1. one Na atom on free-standing monolayer 1H-WS2 with one W vacancy: HSE06+rVV10 on r2SCAN+rVV10 geometries (remark: the same calculation in r2SCAN+rVV10 missed its lab check) E_sheet + E_free atom − E_sheet+atom at the most stable site 3.11 eV, energy at the penetration transition state, referenced to the free atom -2.14 eV, energy of the most strongly bound site measured from the adatom state on the pristine sheet -2.15 eV, relative energy of the pass-through transition state (zero: adatom on pristine sheet) -1.18 eV
2. Cu [No. 225], Mg_Cu + C_i defect complex, 108-site supercell: r²SCAN (remark: not checked against measurements) maximum binding energy among the configurations examined (attraction positive) 0.139 eV
3. one Mn atom on free-standing single-layer h-BN with a tetravacancy (one N and its three neighbours) where O replaces each of the 6 rim atoms: RPBE on r2SCAN+rVV10 geometries (remark: the same calculation in r2SCAN+rVV10 missed its lab check) E_sheet + E_free atom − E_sheet+atom at the most stable site -0.09 eV, energy of the most strongly bound site measured from the adatom state on the pristine sheet 0.02 eV
4. 1H-MoTe₂ monolayer, free-standing, with one top-side Te point vacancy and one Ru atom: r2SCAN+rVV10 (remark: this method missed its lab check) E_sheet + E_free atom − E_sheet+atom at the most stable site 5.58 eV, energy at the penetration transition state, referenced to the free atom -2.50 eV, energy at the most stable site relative to bulk Ru 1.09 eV, ΔE_TS for passing through the sheet (ref. bulk Ru) 4.18 eV, energy of the most strongly bound site measured from the adatom state on the pristine sheet -2.88 eV, relative energy of the pass-through transition state (zero: adatom on pristine sheet) 0.20 eV
5. Ir [No. 225], pair of off-center substitutional O atoms on Ir sites, 108-site supercell, 5.82 Å apart, on lattice sites 4.72 Å apart, sharing no host neighbours, each O beside 3 Ir: PBEsol on rescaled r2SCAN geometries (remark: the same calculation in r2SCAN missed its lab check on indium's pairs in Cu and Ag; may include binding to the vacancy beside O; the interaction reaches far, so further shells and periodic images may matter) E_bind (> 0 attractive, < 0 repulsive) 0.059 eV
6. one Ag atom on free-standing graphene with a single C vacancy: rev-vdW-DF2 on r2SCAN+rVV10 geometries (remark: the same calculation in r2SCAN+rVV10 missed its lab check) E_sheet + E_free atom − E_sheet+atom at the most stable site 1.83 eV, energy at the penetration transition state, referenced to the free atom 1.03 eV, energy of the most strongly bound site measured from the adatom state on the pristine sheet -1.66 eV, relative energy of the pass-through transition state (zero: adatom on pristine sheet) 1.20 eV
7. one Sn atom on suspended single-layer 1H-MoSe₂ with a vacancy cluster of one Mo plus three nearest-neighbour Se atoms, cut from the top face: RPBE on r2SCAN+rVV10 geometries (remark: the same calculation in r2SCAN+rVV10 missed its lab check) E_sheet + E_free atom − E_sheet+atom at the most stable site 2.40 eV, energy of the most strongly bound site measured from the adatom state on the pristine sheet -1.82 eV
8. one Sb atom on free-standing monolayer 1T-PtS2 with one S vacancy in the upper face: rev-vdW-DF2 on r2SCAN+rVV10 geometries (remark: the same calculation in r2SCAN+rVV10 missed its lab check; may not be converged) E_sheet + E_free atom − E_sheet+atom at the most stable site 3.44 eV, energy at the penetration transition state, referenced to the free atom -0.61 eV, energy of the most strongly bound site measured from the adatom state on the pristine sheet -2.31 eV, relative energy of the pass-through transition state (zero: adatom on pristine sheet) 0.53 eV
9. Ga single atom on freestanding graphene with a V_6 hole (one C6 ring removed) edged by 6 substitutional O atoms: RPBE on r2SCAN+rVV10 geometries (remark: the same calculation in r2SCAN+rVV10 missed its lab check) E_sheet + E_free atom − E_sheet+atom at the most stable site 0.52 eV, energy of the most strongly bound site measured from the adatom state on the pristine sheet -0.04 eV
10. one Bi atom on free-standing graphene with a divacancy whose 4 rim atoms each carry one H: rev-vdW-DF2 on r2SCAN+rVV10 geometries (remark: the same calculation in r2SCAN+rVV10 missed its lab check) E_sheet + E_free atom − E_sheet+atom at the most stable site 0.25 eV, energy at the penetration transition state, referenced to the free atom 3.35 eV, energy of the most strongly bound site measured from the adatom state on the pristine sheet -0.07 eV, relative energy of the pass-through transition state (zero: adatom on pristine sheet) 3.54 eV
11. one Mo atom on suspended single-layer 1H-MoS₂ with one O substituting for S on the upper side: r2SCAN+rVV10 (remark: this method missed its lab check) E_sheet + E_free atom − E_sheet+atom at the most stable site 2.52 eV, energy at the penetration transition state, referenced to the free atom 0.91 eV, energy at the most stable site relative to bulk Mo 3.47 eV, ΔE_TS for passing through the sheet (ref. bulk Mo) 6.90 eV, energy of the most strongly bound site measured from the adatom state on the pristine sheet -1.34 eV, relative energy of the pass-through transition state (zero: adatom on pristine sheet) 2.09 eV
12. single Mg atom on freestanding 1T-PtSe₂ monolayer with two Se vacancies at nearest sites on opposite faces: HSE06+rVV10 on r2SCAN+rVV10 geometries (remark: the same calculation in r2SCAN+rVV10 missed its lab check) E_sheet + E_free atom − E_sheet+atom at the most stable site 3.15 eV, energy at the penetration transition state, referenced to the free atom -2.08 eV, energy of the most strongly bound site measured from the adatom state on the pristine sheet -2.34 eV, relative energy of the pass-through transition state (zero: adatom on pristine sheet) -1.27 eV
13. Al [No. 225], O–O interstitial–interstitial complex, 108-site supercell, 2.68 Å apart, sharing 1 host neighbour, each O beside 4 Al: RPBE on rescaled r2SCAN geometries (remark: not checked against measurements; takes r2SCAN's k-mesh correction, which is too large for this functional) E_bind (> 0 attractive, < 0 repulsive) 0.282 eV
14. single Mg adatom on a free-standing pristine InSe monolayer: rev-vdW-DF2 on r2SCAN+rVV10 geometries (remark: the same calculation in r2SCAN+rVV10 missed its lab check) E_sheet + E_free atom − E_sheet+atom at the most stable site 0.62 eV
15. one Cr atom on free-standing monolayer 1H-WS2 with one W vacancy: rev-vdW-DF2 on r2SCAN+rVV10 geometries (remark: the same calculation in r2SCAN+rVV10 missed its lab check) E_sheet + E_free atom − E_sheet+atom at the most stable site 10.37 eV, energy of the most strongly bound site measured from the adatom state on the pristine sheet -9.29 eV
16. 1H-TaS₂ monolayer, free-standing, with one top-side S point vacancy and one Cs atom: r2SCAN+rVV10 on rev-vdW-DF2 geometries (remark: this method missed its lab check; noisy, as this method makes the sheet falsely magnetic; a site away from the opening is lower) E_sheet + E_free atom − E_sheet+atom at the most stable site 3.64 eV, energy of the most strongly bound site measured from the adatom state on the pristine sheet 0.08 eV
17. single W adatom on suspended monolayer 1H (trigonal prismatic) MoS₂ with one Mo site occupied by Re: HSE06+rVV10 on r2SCAN+rVV10 geometries (remark: the same calculation in r2SCAN+rVV10 missed its lab check; a lower state that displaces an atom of the sheet isn't counted) E_sheet + E_free atom − E_sheet+atom at the most stable site 4.64 eV, energy of the most strongly bound site measured from the adatom state on the pristine sheet -2.80 eV
18. zinc adatom on freestanding polycrystalline-type graphene with a 21.8° tilt grain boundary of pentagon-heptagon (5-7) dislocations: r2SCAN+rVV10 (remark: this method missed its lab check) E_sheet + E_free atom − E_sheet+atom at the most stable site 0.15 eV, energy at the penetration transition state, referenced to the free atom 6.81 eV, energy at the most stable site relative to bulk Zn 1.54 eV, ΔE_TS for passing through the sheet (ref. bulk Zn) 8.49 eV, energy of the most strongly bound site measured from the adatom state on the pristine sheet 0.00 eV, relative energy of the pass-through transition state (zero: adatom on pristine sheet) 6.95 eV
19. one Cd atom on free-standing monolayer 1H-WS2 with one W vacancy: HSE06+rVV10 on r2SCAN+rVV10 geometries (remark: the same calculation in r2SCAN+rVV10 missed its lab check) E_sheet + E_free atom − E_sheet+atom at the most stable site 2.88 eV, energy of the most strongly bound site measured from the adatom state on the pristine sheet -2.65 eV
20. one Ag atom on free-standing monolayer h-BN with a 21.8° tilt boundary of pentagons and heptagons, with B-B bonds: rev-vdW-DF2 on r2SCAN+rVV10 geometries (remark: the same calculation in r2SCAN+rVV10 missed its lab check) E_sheet + E_free atom − E_sheet+atom at the most stable site 0.63 eV, energy at the penetration transition state, referenced to the free atom 4.84 eV, energy of the most strongly bound site measured from the adatom state on the pristine sheet -0.45 eV, relative energy of the pass-through transition state (zero: adatom on pristine sheet) 5.02 eV
21. one Mn atom on suspended single-layer 1H-WSe₂ with a vacancy cluster of one W plus three nearest-neighbour Se atoms, cut from the top face: rev-vdW-DF2 on r2SCAN+rVV10 geometries (remark: the same calculation in r2SCAN+rVV10 missed its lab check) E_sheet + E_free atom − E_sheet+atom at the most stable site 4.34 eV, energy at the penetration transition state, referenced to the free atom -4.20 eV, energy of the most strongly bound site measured from the adatom state on the pristine sheet -3.98 eV, relative energy of the pass-through transition state (zero: adatom on pristine sheet) -3.83 eV
22. single Al atom on freestanding 1H-phase WS₂ monolayer with both S atoms removed from each of two neighbouring columns: rev-vdW-DF2 on r2SCAN+rVV10 geometries (remark: the same calculation in r2SCAN+rVV10 missed its lab check) E_sheet + E_free atom − E_sheet+atom at the most stable site 2.58 eV, energy at the penetration transition state, referenced to the free atom -1.21 eV, energy of the most strongly bound site measured from the adatom state on the pristine sheet -1.53 eV, relative energy of the pass-through transition state (zero: adatom on pristine sheet) -0.17 eV
23. single Al atom on freestanding 1T-PtS₂ monolayer with two S vacancies at nearest sites on opposite faces: HSE06+rVV10 on r2SCAN+rVV10 geometries (remark: the same calculation in r2SCAN+rVV10 missed its lab check; the empty opening is metastable; a lower state that displaces an atom of the sheet isn't counted) E_sheet + E_free atom − E_sheet+atom at the most stable site 5.45 eV, energy of the most strongly bound site measured from the adatom state on the pristine sheet -3.78 eV
24. Ru [P63/mmc], N-N pair (interstitial N), 96-site supercell: PBEsol on rescaled r2SCAN geometries (remark: not checked against measurements; may not be converged with the k-mesh) maximum binding energy among the configurations examined (attraction positive) 0.007 eV
25. one Ir atom on free-standing graphene with a six-atom hole (one ring) whose 6 rim atoms each carry one F: rev-vdW-DF2 on r2SCAN+rVV10 geometries (remark: the same calculation in r2SCAN+rVV10 missed its lab check; a lower state that displaces an atom of the sheet isn't counted) E_sheet + E_free atom − E_sheet+atom at the most stable site 2.24 eV, energy of the most strongly bound site measured from the adatom state on the pristine sheet -0.74 eV
26. NiSi [No. 62], pair of substitutional Al on the Si site and off-centre substitutional O on the Ni site, MnP type structure, 96-site supercell, 1.85 Å apart, on lattice sites 2.31 Å apart, sharing no host neighbours, O beside 2 Si: r²SCAN (remark: not checked against measurements; may include binding to the vacancy beside O) E_bind (> 0 attractive, < 0 repulsive) 0.671 eV
27. one Na atom on free-standing pristine monolayer 1H-MoS2, at 2% biaxial tension: HSE06+rVV10 on r2SCAN+rVV10 geometries (remark: the same calculation in r2SCAN+rVV10 missed its lab check) E_sheet + E_free atom − E_sheet+atom at the most stable site 1.83 eV, energy at the penetration transition state, referenced to the free atom 4.71 eV
28. isolated Ni atom on substrate-free 1H-MoS₂ single layer with a through-thickness S divacancy, one S atom missing from each face at the same lateral site: HSE06+rVV10 on r2SCAN+rVV10 geometries (remark: the same calculation in r2SCAN+rVV10 missed its lab check) E_sheet + E_free atom − E_sheet+atom at the most stable site 3.29 eV, energy of the most strongly bound site measured from the adatom state on the pristine sheet -0.98 eV
29. free-standing h-BN monolayer with one B vacancy and one Ti adatom, at 4% biaxial tensile strain: rev-vdW-DF2 on r2SCAN+rVV10 geometries (remark: the same calculation in r2SCAN+rVV10 missed its lab check) E_sheet + E_free atom − E_sheet+atom at the most stable site 12.23 eV, energy at the penetration transition state, referenced to the free atom -11.58 eV, energy of the most strongly bound site measured from the adatom state on the pristine sheet -11.11 eV, relative energy of the pass-through transition state (zero: adatom on pristine sheet) -10.46 eV
30. lone potassium adatom on suspended monolayer 1H-MoS₂ with one Mo vacancy and its entire first S coordination shell of six atoms also vacant: RPBE on r2SCAN+rVV10 geometries (remark: the same calculation in r2SCAN+rVV10 missed its lab check; the empty opening is metastable) E_sheet + E_free atom − E_sheet+atom at the most stable site 2.91 eV, energy at the penetration transition state, referenced to the free atom -1.17 eV, energy of the most strongly bound site measured from the adatom state on the pristine sheet -1.69 eV, relative energy of the pass-through transition state (zero: adatom on pristine sheet) 0.05 eV
31. single Pd atom on suspended single-layer 1T-PtSe₂ with one V_Se in the top face: r2SCAN+rVV10 (remark: this method missed its lab check) E_sheet + E_free atom − E_sheet+atom at the most stable site 4.86 eV, energy at the penetration transition state, referenced to the free atom -1.77 eV, energy at the most stable site relative to bulk Pd -0.42 eV, ΔE_TS for passing through the sheet (ref. bulk Pd) 2.67 eV, energy of the most strongly bound site measured from the adatom state on the pristine sheet -2.15 eV, relative energy of the pass-through transition state (zero: adatom on pristine sheet) 0.94 eV
32. individual Bi atom on a free-standing 1H-MoS₂ membrane with a single-atom Mo vacancy: RPBE on r2SCAN+rVV10 geometries (remark: the same calculation in r2SCAN+rVV10 missed its lab check) E_sheet + E_free atom − E_sheet+atom at the most stable site 2.55 eV, energy at the penetration transition state, referenced to the free atom -0.91 eV, energy of the most strongly bound site measured from the adatom state on the pristine sheet -2.60 eV, relative energy of the pass-through transition state (zero: adatom on pristine sheet) -0.97 eV